chalcopyrite AgGaSe₂, gallium-on-silver antisite by DFT-HSE06 (remark: further charges may be stable) → transition level above valence band (+2/+1) 1.09 eV, transition level below conduction band (+2/+1) 0.35 eV, transition level above valence band (+1/0) 1.10 eV, transition level below conduction band (+1/0) 0.34 eV